{"compound": "orthorhombic PdMn2Sc3Ge3", "space_group": "Amm2", "method": "DFT (PBEsol)", "remark": "not the ground state", "lattice constant a [Å]": 3.850, "lattice constant b [Å]": 11.25, "lattice constant c [Å]": 6.652, "density [g/cm³]": 6.559, "mean distance to the nearest neighbour [Å]": 2.567, "shortest distance between two atoms [Å]": 2.440}